Computed values

formula  space group  functional  remark  result
calcite-type scandium borate  R-3c  PBE  -  isotropic shear modulus μ (Hill approximation) 78.68 GPa; polycrystalline Young's modulus (Hill) 202.7 GPa; C11 320.8 GPa; C12 122.7 GPa; C13 100.8 GPa; C33 196.2 GPa
TaWGe2Si2  Amm2  PET-MAD-S 1.6 (machine-learned potential)  -  isotropic shear modulus μ (Hill approximation) 138.9 GPa; polycrystalline Young's modulus (Hill) 324.8 GPa; Poisson's ratio (Hill) 0.170; longitudinal wave velocity of the polycrystalline aggregate 5.718 km/s; speed of sound (shear waves, polycrystal) 3.607 km/s; elastic-constant Debye temperature T_D 482.7 K
CuSn4  Ccce  PET-OMat-S (machine-learned potential)  -  isotropic shear modulus μ (Hill approximation) 15.05 GPa; polycrystalline Young's modulus (Hill) 40.61 GPa; Poisson's ratio (Hill) 0.349; longitudinal wave velocity of the polycrystalline aggregate 3.014 km/s; speed of sound (shear waves, polycrystal) 1.451 km/s; elastic-constant Debye temperature T_D 166.1 K
WNbHf2O8  P1  PET-MAD-S 1.6 (machine-learned potential)  -  isotropic shear modulus μ (Hill approximation) 84.82 GPa; polycrystalline Young's modulus (Hill) 224.9 GPa; frequency of the highest optical mode at Γ in the computed cell 694.7 cm^-1; ΔH_mix relative to HfWO4 (Pc) and HfNbO4 (Pc) 1.038 meV atom⁻¹; Poisson's ratio (Hill) 0.326; longitudinal wave velocity of the polycrystalline aggregate 5.868 km/s
Ag2Cd2AsPO8  Amm2  MACE-MPA-0 (machine-learned potential)  -  isotropic shear modulus μ (Hill approximation) 22.98 GPa; polycrystalline Young's modulus (Hill) 63.46 GPa; frequency of the highest optical mode at Γ in the computed cell 936.0 cm^-1; ΔH_mix relative to CdAgPO4 (Cmcm) and CdAgAsO4 (Cmcm) 2.957 meV atom⁻¹
Al5PAs4  Imm2  PET-OMat-S (machine-learned potential)  -  isotropic shear modulus μ (Hill approximation) 40.87 GPa; polycrystalline Young's modulus (Hill) 102.7 GPa; Poisson's ratio (Hill) 0.256; empirically estimated Vickers hardness 6.172 GPa; longitudinal wave velocity of the polycrystalline aggregate 6.087 km/s; speed of sound (shear waves, polycrystal) 3.485 km/s
SnSe2  Fd-3m  PBE+D3(BJ)  -  isotropic shear modulus μ (Hill approximation) 22.10 GPa; polycrystalline Young's modulus (Hill) 54.91 GPa; C11 55.77 GPa; C12 25.37 GPa; C44 28.41 GPa; Poisson's ratio (Hill) 0.242
SnGeSTe  R3m  PET-OMAD-S (machine-learned potential)  -  isotropic shear modulus μ (Hill approximation) 23.70 GPa; polycrystalline Young's modulus (Hill) 59.49 GPa; C11 82.17 GPa; C12 25.56 GPa; C13 29.50 GPa; C33 45.10 GPa
Mo2TaSbN2  P4mm  PET-OMAD-S (machine-learned potential)  doubtful: the cell is unstable against strain in DFT  isotropic shear modulus μ (Hill approximation) 73.61 GPa; polycrystalline Young's modulus (Hill) 199.5 GPa; C11 403.0 GPa; C12 170.3 GPa; C13 158.6 GPa; C33 306.4 GPa
Pt3Pa  P63/mmc  MACE-MPA-0 (machine-learned potential)  -  isotropic shear modulus μ (Hill approximation) 61.25 GPa; polycrystalline Young's modulus (Hill) 167.8 GPa; C11 326.2 GPa; C12 198.7 GPa; C13 153.1 GPa; C33 285.4 GPa
Ta3ZrSi2Ge2  Fmmm  PET-OMAD-S (machine-learned potential)  -  isotropic shear modulus μ (Hill approximation) 56.77 GPa; polycrystalline Young's modulus (Hill) 152.7 GPa; frequency of the highest optical mode at Γ in the computed cell 350.2 cm^-1
Bi2Sb2Se3Te3  Cm  MACE-MPA-0+D3(BJ) (machine-learned potential)  -  isotropic shear modulus μ (Hill approximation) 15.19 GPa; polycrystalline Young's modulus (Hill) 39.18 GPa